First-principles data

We ran HSE06 on Ba5(BO3)3(CN) (space group C2221) and found that its electronic permittivity is 2.96, its refractive index is 1.72, its birefringence is 0.024, its reflectance below the gap is 0.070 and its electronic polarisability is 29.2 Å³ per formula unit. When Pt2NiGe (space group Fmmm) is calculated with r²SCAN, the percent change of axes for 1 percent of volume (a) is 0.50, the percent change of axes for 1 percent of volume (b) is 0.17 and the percent change of axes for 1 percent of volume (c) is 0.33.